DFT results

1. β-Sn₃N₄: DFT-PBEsol E − E(P31c) -3.05 meV/atom
2. willemite-II Si₃N₄: DFT (LDA) (remark: doubtful: it includes the strain energy of another functional's geometry) E − E(P31c) 77.30 meV/atom
3. gamma-Ge3N4 (Fd-3m): DFT-PBEsol (remark: doubtful: it includes the strain energy of another functional's geometry) E − E(P31c) 60.07 meV/atom